{"compound": "K3P4F3", "space_group": "P2/m", "method": "r2SCAN+rVV10", "energy relative to competing phases [meV/atom]": 59}
{"compound": "Ba2BiPtO6", "space_group": "Fm-3m", "method": "PBEsol", "cell volume per atom [Å³/atom]": 15.0}
{"compound": "Ba2OTe", "space_group": "P4/nmm", "method": "an independent-particle absorption spectrum (r2SCAN, shifted to HSE06's gap)", "birefringence at a wavelength of 589 nm": 0.089, "refractive index at a wavelength of 589 nm": 2.32, "computed offset of the absorption edge above Eg [eV]": 0.22}
{"compound": "BaSiC", "space_group": "P4/nmm", "method": "r2SCAN+rVV10", "magnetic moment per atom [μB per atom]": 0.00}